First-principles data

crystal & symmetry & system & functional & remark & result \\
\hline
amorphous In-Ga-Zn oxide (In:Ga:Zn = 1:1:2) & - & mean spectrum of 8 random O atoms, defect-free, quenched sample 3, 1 eV broadening, energy scale calibrated to ZnO's measured peak & r2SCAN with half a core hole & such values missed their lab check; a learned potential made the glass & O K-edge absorption onset at a cross section of 0.25 Mb 531.99 eV; spectral centroid E$_{c}$ of the oxygen K-edge absorption in the range 528 to 548 eV 538.77 eV; oxygen K-shell absorption peak energy E$_{p}$ (only peak) 537.4 eV \\
gaseous Hf(NMe2)3(OEt)⁺ & - & doublet, cation of: tris(dimethylamido)(ethoxo)hafnium & ωB97X-D3(BJ) & - & net atomic charge of hafnium in the Hirshfeld scheme 0.78 e; minimum q$_{Hirshfeld}$ among the NMe₂ ligands -0.05 e; highest Hirshfeld charge on an NMe2 ligand 0.40 e; net charge on the OC2H5 ligand from Hirshfeld population analysis -0.12 e; Hirshfeld spin population on the Hf atom 0.00; algebraically smallest sum of Hirshfeld atomic spin populations over one NMe2 ligand 0.01 \\
gas-phase dissociative ionization e⁻ + Zr(OEt) → Zr + OEt⁺ (rearranged) + 2 e⁻ & - & - & B2GP-PLYP-D3(BJ)//ωB97X-D3(BJ) & not checked against measurements; spin-contaminated; an atom's spin-orbit lowering may be too small & thermodynamic threshold (T = 0 K) 11.12 eV \\
TiN(111) with θ(O) = 1 at the next N sites and θ(H) = 1/3 on top of the O & - & reaction O-H* + MoO2Cl2 → O-MoO2Cl* + HCl, 0.93 nm² supercell & r2SCAN+rVV10 & - & Bader atomic charge of the H atom taking part in the reaction, at the transition state 0.43 e; Bader atomic charge of the Mo atom taking part in the reaction, at the transition state 2.52 e; Bader atomic charge of the Cl atom taking part in the reaction, at the transition state -0.45 e \\
Ga(iPr)3 adsorbed on hydroxylated α-Al2O3(0001), with 15.3 bridging OH per nm² & - & undissociated, 0.73 molecules/nm² & r2SCAN+rVV10 & - & shortest Ga-O bond length between adsorbate and surface 2.28 Å; largest Ga-C bond length change, adsorbed minus free molecule 0.058 Å \\
Zr(NMe2)4 adsorbed on amorphous HfO2 with 6.7 OH per nm² & - & undissociated, 0.84 molecules/nm² & ωB97M-V//r2SCAN+rVV10 & not checked against measurements; one small patch, and a learned potential made the glass; at best metastable, as a reacted form is lower in r2SCAN+rVV10; a bond of the surface opens & energy of adsorption, negative when adsorption is favorable -2.25 eV \\
MoOCl$_{4}$* → MoOCl$_{3}$* + Cl* on Mo(110) precovered with 5.3 Cl/nm² & - & surface cell area 1.12 nm² & harmonic transition-state theory on r2SCAN+rVV10//rev-vdW-DF2 & the same calculation in rev-vdW-DF2 missed its lab check on clean surfaces' barriers; the layer rearranges into a higher form than its reference, and a lower one may exist & log10 γ (reaction probability per gas-phase collision with the surface, no blocking by the layer, 300 °C) 0.0 \\
gaseous MoMeCl5⁻ & - & doublet, anion of: pentachloro(methyl)molybdenum & ωB97X-D3(BJ) & - & minimum stockholder (Hirshfeld) spin population at an individual Cl atom -0.02; maximum Hirshfeld spin population ρ$_{s}$(Cl) 0.05 \\
H-terminated Si(110) & - & reaction GeH2(g) + H* → GeH3* (insertion in a surface bond) at a surface Si atom, 1.25 nm² surface cell & r2SCAN+rVV10 & not checked against measurements & E$_{a}$ from the adsorbed state 0.16 eV; relative energy of the transition state (zero = separated reactants) -0.76 eV; reverse activation energy 1.44 eV \\
CoSi & P213 & free-standing 0.65 nm diameter [100] nanowire, 14 atoms per repeat, as Co7Si7, 300 K, current along the wire & PBEsol on rescaled r2SCAN geometries & not checked against measurements; partly reconstructed from the ideal cut & ballistic conductance G$_{b}$ with E$_{F}$ shifted by -0.2 eV 2.41 G₀; ballistic conductance G$_{b}$ with E$_{F}$ shifted by -0.1 eV 2.35 G₀; ballistic conductance G$_{b}$ with E$_{F}$ shifted by +0.1 eV 2.33 G₀; ballistic conductance G$_{b}$ with E$_{F}$ shifted by +0.2 eV 2.17 G₀ \\
α-cristobalite SiO2(101) with 4.9 single silanols per nm² & - & reaction O-Zr(C5H5)(NMe2)2* + H → O-Zr(C5H5)(NMe2)* + HNMe2 (ligand's removal by a hydrogen atom; following O-H* + ZrCp(NMe2)3 → O-Zr(C5H5)(NMe2)2* + HNMe2; the grafted Zr is bonded to one O of the surface), 1.63 nm² cell & rev-vdW-DF2//r2SCAN+rVV10 & not checked against measurements; other bonds change too & activation energy of the reverse reaction starting from the adsorbed products 1.36 eV; E$_{a}$,overall incl. desorption (largest energy increase from any state to a later one) 1.10 eV \\
gaseous SiH(CF3) & - & name: hydrido(trifluoromethyl)silicon & ωB97M-V//ωB97X-D3(BJ) & - & lowest-energy spin multiplicity 1 \\